Computed values

PET-MAD-S 1.6 (machine-learned potential) run on Cs2LiRhF6 (P-3m1) finished: volume per atom = 17.2 Å3/atom
WC run on Pd3AuInSn (P3m1) (remark: doubtful: it includes the strain energy of another functional's geometry) finished: formation enthalpy = -0.43 eV atom⁻¹
DFT-PBEsol run on In5NP4 (R3m), +1.5% uniaxial strain along [0001] finished: lowest zone-center optical phonon frequency (negative if imaginary) = 36.81 1/cm
PET-OMAD-S+D3(BJ) (machine-learned potential) run on MgY2Se4 (R-3m) finished: volume per atom = 28.5 Å3/atom
rMS-RPBEl run on LaAgOSe (P4/nmm) finished: mh* (harmonic average over directions) = 0.521 m_e
DFT-PBEsol run on In4NP3 (R3m), +1% biaxial strain in the (0001) plane finished: strain-induced change in total energy = 1.903 meV/atom, mean in-plane stress (negative in compression) = 1.351 GPa
DFT (r2SCAN) run on CdIn2SiAs3P (Cm) finished: mh* (harmonic average over directions) = 0.165 m_e, max. Γ phonon freq. (computed cell) = 433.2 1/cm, enthalpy of mixing ΔH_mix from the I-42m end members CdIn2SiAs4 and CdIn2SiP4 = 2.739 meV/atom
PBEsol+D3(BJ) run on Mg5HgO6 (C2/m) finished: formation enthalpy = -2.41 eV atom⁻¹
HSEsol run on Cu2SiSe3 (Imm2), at 2 GPa finished: volume per atom = 19.8 Å3/atom
MACE-MPA-0 (machine-learned potential) run on LaMn2Ga2 (I4/mmm) (remark: not the ground state) finished: volume per atom = 19.8 Å3/atom
DFT (r2SCAN) run on MgV2S2O4 (C2/m) finished: volumetric mass density = 2.943 g/cm³, mean NN distance = 1.861 Å, lattice parameter a = 11.26 Å, b = 3.488 Å, lattice parameter c = 7.746 Å, conventional unit-cell parameter β = 109.3 °
DFT-PBEsol run on TiRhSi (P6_3/mmc) finished: intrinsic resistivity at 300 K = 23.3 μΩ·cm
DFT (r2SCAN) run on Ag2In (Cmcm), +1.5% biaxial strain in the (001) plane finished: lattice parameter a = 9.145 Å, b = 5.317 Å, lattice parameter c = 4.750 Å, volumetric mass density = 9.505 g/cm³, mean NN distance = 2.917 Å, shortest bond length from In to its first coordination sphere = 2.946 Å
vdW-DF3-opt1 run on Ag2ZnSnS3Se (Cm) finished: calculated E_gap = 0.00 eV
optB88-vdW run on Lu2S2Te (Immm) finished: calculated Eg (direct) = 2.103 eV
DFT (r2SCAN) run on CsCl3 (R-3m) finished: total (electronic + ionic) dielectric constant = 8.4